Simulation summary

DFT-HSE06 run on N substituting for an inner S atom in freestanding single-layer TiS₃ (remark: a lower bound, as the guest's own compounds aren't counted; not checked against measurements) finished: defect formation energy in the neutral charge state, Ti-rich limit, N₂ gas as the N reservoir = 1.14 eV, defect formation energy in the neutral charge state, S-rich limit, N₂ gas as the N reservoir = 2.64 eV